monoclinic HfO<sub>2</sub> (P2<sub>1</sub>/c, #14), Y<sub>Hf</sub> center, total magnetic moment 2 μB for q = +1 and 1 μB for q = 0 by DFT-HSE06 (remark: the same atoms are lower as another defect; such energies were too low in their lab check) → classical (Franck-Condon) emission energy for radiative electron capture at charge +1 4.19 eV
4H-SiC (P63mc), Os on Si's site, on the quasi-cubic site of Si, net spin 1 μB at charge +1 and 0 μB at charge 0, in a metastable form at charge 0 by DFT-r2SCAN (remark: such energies were too low in their lab check) → classical (Franck-Condon) emission energy for radiative electron capture at charge +1 1.55 eV, Franck-Condon photoionization energy for electron release from charge 0 2.01 eV, vertical luminescence energy for valence-band hole capture, initial defect charge 0 0.60 eV, vertical optical transition energy for hole ionization at q = +1 1.05 eV
Si, Rh<sub>i</sub> center, total magnetic moment 2 μB for q = +1 and 1 μB for q = 0 by HISS (remark: such values missed their lab check) → classical (Franck-Condon) emission energy for radiative electron capture at charge +1 1.03 eV, Franck-Condon photoionization energy for electron release from charge 0 1.15 eV, vertical luminescence energy for valence-band hole capture, initial defect charge 0 0.27 eV, vertical optical transition energy for hole ionization at q = +1 0.39 eV
β-Si3N4 (P63/m), S on N's site, on the N site with 3 Si neighbours at a mean 1.73 Å, net spin 1 μB at charge 0 and 0 μB at charge -1 by DD-r2SCAN (remark: one charge is never the lowest (negative U); such values missed their lab check) → classical (Franck-Condon) emission energy for radiative electron capture at charge 0 1.12 eV, Franck-Condon photoionization energy for electron release from charge -1 3.87 eV, vertical luminescence energy for valence-band hole capture, initial defect charge -1 3.08 eV, vertical optical transition energy for hole ionization at q = 0 5.83 eV